Calculated properties

DFT (r2SCAN) run on Co1 Gd1 (R-3m) (remark: the magnetic order is undecided) finished: net magnetic moment μ = 0.0 Bohr magnetons per atom
r2SCAN+U run on Ni10Ge3O16 (R-3m) (remark: the magnetic order is undecided) finished: net magnetic moment μ = 0.3 Bohr magnetons per atom
DFT (r2SCAN) run on Ag1 Ge1 Sb2 (I-42d) finished: net magnetic moment μ = 0.0 Bohr magnetons per atom
r2SCAN+rVV10 run on tetragonal BaC2 (I4/mmm) finished: net magnetic moment μ = 0.0 Bohr magnetons per atom
DFT (r2SCAN) run on Hg2 O2 Rb1 (P-1) finished: net magnetic moment μ = 0.0 Bohr magnetons per atom
DFT (r2SCAN) run on rock-salt LaSe (Fm-3m) finished: net magnetic moment μ = 0.0 Bohr magnetons per atom
r2SCAN+U run on Ca4 O5 Ti1 (R-3) finished: net magnetic moment μ = 0.0 Bohr magnetons per atom
r2SCAN+rVV10 run on Ge2 Sr1 (P63/mmc) finished: net magnetic moment μ = 0.0 Bohr magnetons per atom
DFT (r2SCAN) run on Mo2 N3 Sc1 (Cm) finished: net magnetic moment μ = 0.0 Bohr magnetons per atom
DFT (r2SCAN) run on Ni2 Pd2 Rh1 (R-3m) (remark: the magnetic order is undecided) finished: net magnetic moment μ = 0.6 Bohr magnetons per atom
DFT (r2SCAN) run on Fe4 La1 Si2 (I4/mcm) finished: net magnetic moment μ = 1.4 Bohr magnetons per atom
r2SCAN+rVV10 run on Cr1 Mn2 S6 Sb1 (Cc) (remark: the magnetic order is undecided) finished: net magnetic moment μ = 0.6 Bohr magnetons per atom
r2SCAN+rVV10 run on S2 Sb1 (P21) finished: net magnetic moment μ = 0.0 Bohr magnetons per atom
r2SCAN+rVV10 run on Ac1 Te2 Tl1 (Fm-3m) finished: net magnetic moment μ = 0.0 Bohr magnetons per atom
r2SCAN+rVV10 run on O7 Sn1 Ti1 W1 (R-3m) finished: net magnetic moment μ = 0.0 Bohr magnetons per atom
DFT (r2SCAN) run on Be1 Ca2 O3 (Cmcm) finished: net magnetic moment μ = 0.0 Bohr magnetons per atom
DFT-PBEsol run on La1 Na2 Se1 (P4/nmm) finished: net magnetic moment μ = 0.0 Bohr magnetons per atom
DFT (r2SCAN) run on hollandite TiO2 finished: net magnetic moment μ = 0.0 Bohr magnetons per atom
r2SCAN+U+rVV10 run on alpha-V2O5 finished: net magnetic moment μ = 0.0 Bohr magnetons per atom
r2SCAN+rVV10 run on Ru1 S3 Ti1 (P-31c) finished: net magnetic moment μ = 0.0 Bohr magnetons per atom
DFT (r2SCAN) run on B27 Li4 Mo4 Nb4 W1 (P31m) finished: net magnetic moment μ = 0.0 Bohr magnetons per atom
DFT (r2SCAN) run on As3 La2 Li1 Rh4 (P-4m2) finished: net magnetic moment μ = 0.0 Bohr magnetons per atom
DFT (r2SCAN) run on Rh1 W2 Zn1 (P4/mmm) finished: net magnetic moment μ = 0.0 Bohr magnetons per atom
DFT (r2SCAN) run on Ag1 Pt2 S3 (R-3m) finished: net magnetic moment μ = 0.0 Bohr magnetons per atom
HSEsol run on Ga1 Ge1 Li1 Se4 (I-4) finished: net magnetic moment μ = 0.0 Bohr magnetons per atom
DFT (r2SCAN) run on B1 C1 N1 (Imm2) finished: net magnetic moment μ = 0.0 Bohr magnetons per atom
DFT (r2SCAN) run on Mo1 N5 W2 (Cm) finished: net magnetic moment μ = 0.0 Bohr magnetons per atom
DFT (r2SCAN) run on Ba1 Fe4 O7 (Pmmn) finished: net magnetic moment μ = 0.0 Bohr magnetons per atom
DFT (r2SCAN) run on F3 In1 Ta1 (Cmm2) (remark: the magnetic order is undecided) finished: net magnetic moment μ = 0.0 Bohr magnetons per atom
r2SCAN+U run on Ca1 Cu3 O12 Os4 (Im-3) finished: net magnetic moment μ = 0.0 Bohr magnetons per atom
DFT (r2SCAN) run on Fe3Sb (P63/mmc) finished: net magnetic moment μ = 2.0 Bohr magnetons per atom
r2SCAN+rVV10 run on C2 F5 N2 Sb1 (Cmcm) finished: net magnetic moment μ = 0.0 Bohr magnetons per atom